Computed values

MAX-phase Hf2AlC by PET-MAD-S 1.6 (machine-learned potential) → single-crystal elastic constant C44 114.3 GPa, VRH Poisson's ratio 0.169, vL (polycrystal) 5.303 km/s, vt (polycrystal) 3.348 km/s, θD from elastic constants 432.4 K
ZrTe2 (P6_3/mmc) by MACE-MPA-0 (machine-learned potential) (remark: doubtful: it includes the strain energy of another functional's geometry) → energy per atom referenced to the R-3m structure 71.91 meV per atom
YSc5SiSe3S2 (Cm) by DFT (PBEsol) → electronic density of states near the Fermi level (within about 0.4 eV) 0.436 states/eV per atom
ordered Hg0.25Zn0.75S (Amm2), Imm2 ordering by revM11 → calculated E_gap 6.82 eV